Crystal & Symmetry & Case & experiment & Theory & Remark & Result \\
\hline
BiTeS₂ & C2, monoclinic & - & - & DFT (LDA) & without LO-TO splitting & highest-frequency Γ mode without LO–TO splitting 283 cm⁻¹ \\
MnK₂Cl₄Br₂ & I4/mmm, tetragonal & - & - & PBEsol+DMFT & - & largest lasting magnetic moment of any d shell in the paramagnetic regime 3.298 Bohr magnetons; instantaneous d-shell moment (maximum over sites) 3.505 Bohr magnetons \\
molybdenum mononitride & P6₃/mmc, hexagonal & +1% uniaxial strain along [0001], other dimensions held & - & DFT-HSE06 & - & lowest ω_opt(Γ) (< 0 if imaginary) 118.3 cm⁻¹ \\
calcium oxide & - & - & band gap 6.9 eV (rocksalt) & MS2 & - & computed band gap 4.0 eV \\
Rb2LiIrCl6 & I4/m & - & - & DFT-PBEsol & - & theoretical density 4.101 g/cm3; average nearest-neighbor distance 2.576 Å; lattice constant a 6.929 Å; lattice constant c 9.831 Å; average nearest-neighbor distance at the 6-coordinate Li site 2.565 Å \\
Sn2GeSi & Pmm2 & at 1 GPa & - & mBEEF & - & V/N 27 A^3/atom \\
W3Se2Te4 & P3m1 & - & - & optB88-vdW & - & formation energy per atom -0.2 eV atom⁻¹ \\
magnesium oxide & - & - & band gap 7.8 eV (rock-salt, approximate) & QSGW & - & computed band gap 9.0 eV \\
Ga₂CO & R-3m, rhombohedral & - & - & DFT-PBEsol & - & V/N 11 A^3/atom \\
Zn₃HgBe₂O₆ & P3m1, trigonal & - & - & DFT-PBEsol & - & stiffness matrix element C44 20.30 GPa; Poisson's ratio from the Hill-averaged bulk and shear moduli 0.395; polycrystalline longitudinal elastic wave velocity v_l 5.329 km s⁻¹; isotropic aggregate V_S 2.217 km s⁻¹; Debye characteristic temperature from elastic data 339.1 K \\
ScKTe2 & P-3m1 & on the lattice of ScAgTe2 & - & GW (G₀W₀@r²SCAN) & - & computed band gap 1.8 eV \\
InGa₂AsS₃ & Cm, monoclinic & - & - & DFT-r2SCAN & - & computed minimum vertical band gap 1.048 eV \\
inverse spinel magnesium orthostannate & Imma, orthorhombic & - & - & DFT-PBEsol & - & lowest ω_opt(Γ) (< 0 if imaginary) 116.3 cm⁻¹; average κ_L at 300 K 22.12 W/(m K); Tr(κ_L)/3 at 300 K with zero isotopic mass variance 22.96 W/(m K) \\
Pd₃AuW₂ & Pmm2, orthorhombic & - & - & HISS & - & computed band gap 0.0 eV \\
B₃P₂Sb & Imm2, orthorhombic & +3.6% uniaxial strain along [100] & - & HLE16 & - & computed minimum vertical band gap 1.380 eV \\
PtMo₃ & Pm-3n, cubic & on the lattice of Nb3Pt & - & DFT-PBEsol & doubtful: the average over energy may be far from the value at the Fermi level itself, and can even change the other way & DOS within ~0.2 eV of E_F 1.208 states/eV per atom \\